Crystal  Symmetry  Case  Functional  Remark  Result
polar orthorhombic ZrO$_{2}$ containing Ge on 3.12% of cation sites and uncompensated V_O on 1.56% of O sites  -  0 GPa, Zr$_{31}$GeO$_{63}$ quasirandom supercell, single configuration  r2SCAN+rVV10  -  mean Z* of Ge 3.02 e; mean Z* of Zr 5.38 e; mean Z* of O -2.69 e
amorphous indium-zinc oxide (2:1 In:Zn)  -  In atom (neighbours O at 2.09, 2.11 and 2.12 Å; nearest metal Zn at 3.13 Å; 2.4 Å from the defect) with the most spin in its sphere at an O vacancy (charge +1; the missing O was bonded to 1 In and 3 Zn; nearest metals Zn at 1.9 Å, Zn at 2.4 Å, In at 2.4 Å, Zn at 2.5 Å and In at 3.3 Å)  HSE06 on r2SCAN geometries  a learned potential made the glass; this form is never the stable one in HSE06  spin-up minus spin-down s-electron count in the atomic PAW sphere 0.146 electrons; p component of the local spin magnetization in the PAW sphere 0.086 electrons; atomic d spin population ρ$_{d}$ within the PAW radius 0.005 electrons
hydroxylated ($\bar{1}$11) face of monoclinic-phase HfO$_{2}$ bearing 2.3 terminal and 2.3 bridging OH groups per square nanometer  -  surface O atom (bonded to Mo of the adsorbate; accepting an H bond from O; 1.4 Å above the adsorbate-free surface's top heavy atom) beside the adsorbed product of the step O-H* + MoF6 → O-MoF5* + HF, surface concentration Γ = 0.76 nm⁻²  r2SCAN on r2SCAN+rVV10 geometries  the product may have lower forms; less sure, as electrons probably drifted into a level that the hole pulls down  final-state partial charge on O from Bader analysis, including the charge of the core hole -0.49 e
dried amorphous SiO2, with strained, exposed Si and 1.4 free OH per nm²  -  reaction C4H9S* → C4H8 + SH* at a full inhibitor layer of butanethiol (bound by BuSH → C4H9S* + H*; 0.7 per nm²), 1.45 nm² cell  transition-state theory on rev-vdW-DF2//r2SCAN+rVV10  r2SCAN+rVV10 missed its lab check on layers' densities and losses; one patch of a glass that a learned potential made; the slab has a lower form  activation energy of the forward reaction from the local Arrhenius slope at 250 °C 2.19 eV; 250 °C rate constant in the forward direction, as log10(k/s⁻¹) -6.7; log10(k_−1/s⁻¹) for the reverse step at 250 °C -1.8
ScAl  Pm-3m  O migration by the interstitial mechanism, at the highest saddle for diffusion in three dimensions, O next to 1 Al and 2 Sc  DFT (r2SCAN)  -  QTAIM atomic charge q(O) -1.58 e; oxygen atomic volume V from Bader partitioning 13.0 Å3
hafnium zirconium oxide (HfZrO$_{4}$)  Pc, No. 7  tantalum-hydrogen pair ($\mathrm{Ta_{Hf}}$–$\mathrm{H_{i}}$), polar orthorhombic phase, Hf and Zr in alternate (001) planes, charge -2, C1 symmetry, local vibrational mode: the 3rd highest of 3  PBEsol at r2SCAN's lattice  -  harm. freq. 806 cm-1
SiICH2CHCH2 adsorbed on Si-terminated IrSi(011) (axes b < a < c)  -  -  optB88-vdW//rev-vdW-DF2  the same calculation in rev-vdW-DF2 missed its lab check  formation energy w.r.t. CH$_{4}$(g) + SiH$_{4}$(g) + HI(g) + H$_{2}$(g) -0.18 eV
splitting of chemisorbed SiClI into adsorbed SiI and a chlorine adatom on Si-terminated NiSi$_{2}$(111)  -  -  harmonic transition-state theory on optB88-vdW//rev-vdW-DF2  the same calculation in rev-vdW-DF2 missed its lab check on barriers  base-10 logarithm of the forward reaction rate constant in s⁻¹ at 200 °C 10.2; base-10 logarithm of the forward reaction rate constant in s⁻¹ at 300 °C 10.6; base-10 logarithm of the forward reaction rate constant in s⁻¹ at 400 °C 10.9; log10(k$_{rev}$/s⁻¹) at 300 °C, per site at unit coverages 7.4
fluorine abstraction from adsorbed Al(N(CH$_{3}$)$_{2}$)3F by the aluminum/iridium-terminated (110) face of IrAl to leave Al(N(CH$_{3}$)$_{2}$)3 and F on the surface  -  -  harmonic transition-state theory on rev-vdW-DF2  this method missed its lab check on barriers  base-10 logarithm of the forward reaction rate constant in s⁻¹ at 200 °C 4.2; base-10 logarithm of the forward reaction rate constant in s⁻¹ at 300 °C 5.9; base-10 logarithm of the forward reaction rate constant in s⁻¹ at 400 °C 7.1; log10(k$_{rev}$/s⁻¹) at 300 °C, per site at unit coverages 7.4
hydrogenated amorphous silicon carbonitride (SiCN:H) with 39% H (modelled as Si36N22C28H54)  -  reaction Si-N + CH3OH → Si-OCH3 + H-N of one molecule with one Si-N bond, at one 1.77 Å bond picked as typical, with the attacked Si bonded to 1 N and 3 C, and the leaving N to 3 Si at angles of 113° and 119° to the bond, before the molecule comes  r2SCAN+rVV10  the glass is a bond-switching model  net charge on the attacked Si by Bader partitioning 2.87 e; QTAIM charge of the leaving N atom -2.33 e
a 4-atom Ni cluster on bare NiAl(110)  -  lowest form found, unreacted with the surface  RPBE  the same calculation in r2SCAN+rVV10 missed its lab check; a larger cell may hold a lower, longer shape  cluster binding energy per atom vs. separated adatoms on the surface (positive = bound) 0.25 eV; binding energy of one atom to the rest of the adsorbed cluster, relative to an isolated adatom (positive if bound) 0.49 eV; energy per atom above the bulk-metal reference 0.65 eV; per-atom atomization energy of the supported cluster, to free atoms and the bare surface 3.49 eV; dissociation energy into adsorbed 2-atom and 2-atom clusters 0.71 eV
a-Al$_{2}$O$_{3}$ with F coverage of 7.2 nm⁻²  -  surface F atom (bonded to 2 Al; 1.5 Å below the adsorbate-free surface's top heavy atom) beside reacted NF3 (split into NO (with O from the slab, with no bond to the surface) and 3 × F (on Al)), surface concentration Γ = 0.90 nm⁻²  r2SCAN+rVV10  one small patch, and a learned potential made the glass; the surface is metastable, as it has a lower form; other products may be lower  min. F-Al bond distance 1.78 Å; maximum bond distance r$_{max}$(F–Al) 2.04 Å
surface reaction SiH$_{2}$CH$_{3}$_ads → SiHCH$_{3}$_ads + H_ads on single-crystal Cu(111)  -  -  optB88-vdW//rev-vdW-DF2  the same calculation in rev-vdW-DF2 missed its lab check  intrinsic activation energy of the surface step, from the adsorbed reactant 0.37 eV
Cu$_{3}$SbSe$_{4}$  I$\bar{4}$2m, No. 121  cell and coordinates from the r²SCAN meta-GGA  LAK  -  ρλ along the a axis at constant λ 63.7 ×10⁻¹⁶ Ω m²; (ρ₀λ)_c, constant mean free path 91.7 ×10⁻¹⁶ Ω m²; resistivity scaling figure of merit ρλ (constant-λ approximation, from orientation-averaged σ) 70.9 ×10⁻¹⁶ Ω m²
Ta_Ru in the outermost atomic layer of Ru(0001)  -  -  r2SCAN+rVV10 on rescaled rev-vdW-DF2 geometries  the same calculation in rev-vdW-DF2 missed its lab check on pure metals  ΔE$_{sub}$ (Ta from Ta(s), Ru to Ru(s)) -1.06 eV; ΔE$_{seg}$ (this site minus the equivalent site at 4.2 Å depth) -0.38 eV
the reactant complex of the gas-phase insertion NbF5 + SiF2 → Nb(SiF3)F4  -  singlet  PBE0-D3(BJ)//ωB97X-D3(BJ)  not checked against measurements  H(298 K) − ΣH(free reactants, 298 K) -43.5 kJ/mol
amorphous In-Ga-Zn oxide (In:Ga:Zn = 1:4:1)  -  Ga atom (bonded to 4 O; 2.46 Å from the defect) at interstitial H (charge +1; as a hydroxyl; nearest metals Ga at 2.5 Å, In at 2.7 Å, Ga at 2.8 Å, In at 3.1 Å and Ga at 3.2 Å)  DFT (r2SCAN)  not checked against measurements; a learned potential made the glass; without the cell's charged background, about 0.2 eV higher per unit of positive charge; with the core hole its sign may differ  initial-state Ga 1s core-level binding energy shift relative to the Ga average in the defect-free film 0.58 eV; Ga 1s binding energy shift in the initial-state approximation, relative to the same atom without the defect 0.33 eV
Sc-doped monoclinic HfO$_{2}$ (P21/c) with Sc on 6.25% of cation sites and charge-compensating vacancies on 1.56% of O sites  -  -1% biaxial strain relative to the polar phase's (111) plane, lowest-energy orientation for this phase, one Hf$_{30}$Sc$_{2}$O$_{63}$ SQS cell  DFT (r2SCAN)  not checked against measurements; the monoclinic phase is strongly distorted  shortest lattice parameter of the pseudocubic cell 5.048 Å; intermediate pseudocubic lattice parameter 5.161 Å; largest pseudocubic lattice parameter 5.367 Å
formation of [Fe(NH$_{3}$)$_{3}$(OH)(H$_{2}$O)]⁺(aq) from [Fe(NH$_{3}$)$_{3}$(H$_{2}$O)$_{3}$]²⁺(aq) with release of H⁺ and H$_{2}$O into solution  -  -  LC-ωPBE-D3(BJ)/SMD//B3LYP-D4 with no outer waters and a literature proton hydration energy  the same calculation in ωB97M-V/SMD missed its lab check; the method's mean absolute error on like measurements is 4.1 log units  acid ionization constant (pK_a) at 25 °C 10.0
diamond cubic Si  Fd$\bar{3}$m, No. 227  gold-nitrogen pair ($\mathrm{Au_{Si}}$–$\mathrm{N_{Si}}$), charge +1, Cs symmetry, local vibrational mode: the 2nd highest of 2  RPBE at r2SCAN's lattice  -  ω$_{harm}$ (64-site cell, 1 k-point) 622 cm-1
Al(CH$_{3}$CH(CH$_{2}$)CH$_{3}$)2I* on Al$_{3}$Sc(111) with mixed Al/Sc termination  -  -  rev-vdW-DF2  an adsorbate has partly split; some starts fell apart, so it may be short-lived  longest intra-adsorbate C-C bond length 1.55 Å; d(Al–I) in the adsorbate 3.11 Å
wurtzite Al0.67Sc0.33N with Ca on 2.08% of the cation sites and Si on 2.08% of the cation sites  -  stress-free, one quasi-random Al30Sc16SiCaN48 cell  DFT (LDA)  -  low-frequency dielectric constant for E ⊥ c, clamped cell 9.92; κ$_{33}$ (static, fixed strain) 13.81
H$_{2}$ on Ni/Si-terminated NiSi(111)  -  -  rev-vdW-DF2  -  adsorption-induced change in zero-point energy 0.03 eV; q$_{Bader}$(ads) -0.01 e; ΔΦ$_{ads}$ at an area of 1.16 nm² per adsorbate -0.01 eV; highest harmonic vibrational frequency of the adsorbate 4264 cm-1
interstitial H in a stack of amorphous HfO2 and amorphous SiO2 between TiN(001) electrodes with 1.7 more O per nm²  -  1.0 Å from the electrode's outer plane at interface 1 (with the amorphous HfO2), 8.6×10¹³ per cm²  DFT (r2SCAN)  one site in one model; not checked against measurements  formation energy at the metal gate Fermi level, chemical potential from H$_{2}$ molecules 0.40 eV
RuAl intermetallic  Pm$\bar{3}$m, No. 221  freestanding 0.84-nm-thick (110)-oriented thin film, 4-monolayer film, J ∥ [1$\bar{1}$0], 300 K  DFT (r2SCAN)  not checked against measurements; magnetic here, unlike the bulk, perhaps spuriously; functionals differ widely on its moments  ballistic Landauer conductance per width 9.05 G₀/nm; ballistic conductance per unit cross-sectional area 0.831 ×10¹⁵ S/m²; Sharvin conductance per unit area relative to the bulk value 0.611; conductivity ratio σ/σ$_{bulk}$ assuming equal, constant relaxation times 0.505; G↑/(G↑ + G↓) in the ballistic limit (↑ = majority spin) 44 %
the gas-phase dissociative electron attachment e⁻ + SiFClI2 → SiFI2⁻ + Cl  -  -  ωB97M-V//ωB97X-D3(BJ)  not checked against measurements  0 K thermochemical threshold energy 1.37 eV
magnesium oxide (MgO)  Fm$\bar{3}$m, No. 225  niobium-for-magnesium substitution ($\mathrm{Nb_{Mg}}$), 1×10²⁰ cm⁻³ of defects in the +3 charge state, neglecting phonon-carrier scattering  PBEsol (partly with r2SCAN force constants) + T-matrix and Boltzmann transport  the same calculation in r2SCAN missed its lab check on dopants that give free carriers  average defect scattering rate of 2 THz phonons from mass contrast alone 1.1 ns⁻¹; average defect scattering rate of 3 THz phonons from mass contrast alone 11 ns⁻¹; average defect scattering rate of 4 THz phonons from mass contrast alone 120 ns⁻¹; average defect scattering rate of 6 THz phonons from mass contrast alone 92 ns⁻¹; average defect scattering rate of 8 THz phonons from mass contrast alone 28 ns⁻¹; average defect scattering rate of 12 THz phonons from mass contrast alone 19 ns⁻¹
beta-Ga2O3  C2/m  N on O's site next to N on O's site, in its lowest form at each charge  DD-r2SCAN  the pair may not be bound; not checked against measurements  minimum principal component of the elastic dipole tensor, charge state -2, Fermi level at the valence band maximum (positive for expansion) 7.3 eV; middle eigenvalue of the elastic dipole tensor, charge state -2, E$_{F}$ at the valence band maximum (positive for lattice expansion) 9.9 eV; largest principal value of the elastic dipole tensor in charge state -2 with the Fermi level at the VBM (positive for lattice expansion) 11.0 eV
amorphous indium gallium zinc oxide with an atomic ratio of In:Ga:Zn = 2:1:3  -  O atom (bonded to 3 In and 1 Zn at 1.98 to 2.25 Å), pristine structure from quench run 1  HSE06 on r2SCAN geometries  such values missed their lab check; a learned potential made the glass  ¹⁷O C_Q 3.18 MHz
aqueous scission of the silicon–nitrogen bond in Si(NH$_{2}$)$_{3}$-NHSi(CH$_{3}$)$_{3}$ (a molecular model for SiCN) by HF in the presence of H$_{3}$O⁺  -  associative route in 1 M pre-associated etchant with 3 extra explicit solvent waters  ωB97M-V/C-PCM//B3LYP-D4  this method missed its lab check  relative Gibbs energy of the post-reaction complex (25 °C, separated reactants as zero) -201.7 kJ/mol
the reaction SiF* → F* + Si* on Si-terminated hexagonal MoSi2(10-11)  -  -  r2SCAN+rVV10//rev-vdW-DF2  the same calculation in rev-vdW-DF2 missed its lab check  intrinsic activation energy of the surface step, from the adsorbed reactant 1.22 eV
SiGe (F-43m) with Sb replacing 3.12% of the Ge atoms (7.3×10²⁰ cm⁻³)  -  long-range-ordered alloy, regularly spaced neutral dopants, constrained to the pristine r2SCAN cell, no SO coupling  LAK on r2SCAN geometries  not checked against measurements  root-mean-square matrix element for electron scattering by dopants, multiplied by the cell volume, at wavevector transfer 0.57 Å⁻¹ and 0.04 eV from the band edge 3 eV Å³